DFT results

CuAuSe₄ (P2₁/m, monoclinic) / r2SCAN shifted to the HSE06 gap / refractive index n at 41° from [100] (λ = 589 nm) 3.45 / index of refraction for b-polarized light (589 nm) 4.57 / principal refractive index at 589 nm (axis inclined 38° to c) 5.03
LaAcCr₂O₈ (I4̄m2, tetragonal) / r2SCAN+U shifted to the HSE06 gap / ordinary-ray index of refraction at a wavelength of 589 nm 2.03 / refractive index for 589 nm light polarised parallel to the c-axis 2.16
Na₂Mn(CO₃)₂ (R3̄, rhombohedral) / r2SCAN+U shifted to the HSE06 gap / ordinary-ray index of refraction at a wavelength of 589 nm 1.70 / refractive index for 589 nm light polarised parallel to the c-axis 1.52
NaEuCl₄ (P2/c, monoclinic) / r2SCAN+rVV10 shifted to the HSE06 gap / principal refractive index at 589 nm (axis inclined 29° to c) 1.98 / refractive index n at 29° from [100] (λ = 589 nm) 2.46 / index of refraction for b-polarized light (589 nm) 2.52
Na₄LiCuF₈ (Cmmm, orthorhombic) / r2SCAN shifted to the HSE06 gap / refractive index along the a axis at 589 nm 1.41 / index of refraction for b-polarized light (589 nm) 1.41 / refractive index for 589 nm light polarised parallel to the c-axis 1.44
Ti₂IBrCl₂ (Pmn2₁, orthorhombic) / r2SCAN+U+rVV10 shifted to the HSE06 gap / refractive index along the a axis at 589 nm 2.07 / index of refraction for b-polarized light (589 nm) 2.09 / refractive index for 589 nm light polarised parallel to the c-axis 1.95
ZnCrF₅ (C2/c, monoclinic) / r2SCAN+U shifted to the HSE06 gap / principal refractive index at 589 nm (axis inclined 4° to c) 1.53 / index of refraction for b-polarized light (589 nm) 1.56 / refractive index at 589 nm nearly parallel to a* 1.57
CrCm2O6 (C2/c) / r2SCAN shifted to the HSE06 gap / principal refractive index at 589 nm (axis inclined 15° to c) 2.50 / index of refraction for b-polarized light (589 nm) 2.51 / refractive index n at 32° from [100] (λ = 589 nm) 2.54
Na₃AlV₂O₈ (P3̄m1, trigonal) / r2SCAN shifted to the HSE06 gap / ordinary-ray index of refraction at a wavelength of 589 nm 1.90 / refractive index for 589 nm light polarised parallel to the c-axis 2.01
BaYCuS₃ (Cmcm, orthorhombic) / r2SCAN shifted to the HSE06 gap / refractive index along the a axis at 589 nm 2.57 / index of refraction for b-polarized light (589 nm) 2.48 / refractive index for 589 nm light polarised parallel to the c-axis 2.56
CaV2O4 (C2221) / r2SCAN+U shifted to the HSE06 gap / refractive index along the a axis at 589 nm 2.23 / index of refraction for b-polarized light (589 nm) 2.22 / refractive index for 589 nm light polarised parallel to the c-axis 2.69
K₃VO(CO₃)(O₂)₂ (Cm, monoclinic) / r2SCAN shifted to the HSE06 gap / refractive index at 589 nm nearly parallel to a* 1.69 / index of refraction for b-polarized light (589 nm) 1.70 / principal refractive index at 589 nm (axis inclined 5° to c) 1.73
RbPbCuS₂ (P2/c, monoclinic) / r2SCAN+rVV10 shifted to the HSE06 gap / refractive index n at 589 nm for polarisation normal to (100) 2.45 / index of refraction for b-polarized light (589 nm) 2.94 / refractive index for 589 nm light polarised parallel to the c-axis 3.01
CaZrF₆ (Cmme, orthorhombic) / r2SCAN shifted to the HSE06 gap / refractive index along the a axis at 589 nm 1.53 / index of refraction for b-polarized light (589 nm) 1.56 / refractive index for 589 nm light polarised parallel to the c-axis 1.56
Li₃Ga(BO₃)₂ (P1̄, triclinic) / r2SCAN shifted to the HSE06 gap / principal refractive index at 589 nm (axis inclined 38° to c) 1.58 / refractive index n at 15° from [100] (λ = 589 nm) 1.64 / principal refractive index at 589 nm (axis inclined 52° to c) 1.65
C20H30Cl2O2P2Pt (P-1) / r2SCAN+rVV10 shifted to the HSE06 gap / refractive index n at 43° from [100] (λ = 589 nm) 1.70 / principal refractive index at 589 nm (38° from b) 1.84 / principal refractive index at 589 nm (axis inclined 24° to c) 1.90